Ag2WO4 (space group Pbam) by r²SCAN+rVV10 → net magnetization 0.00 μB/atom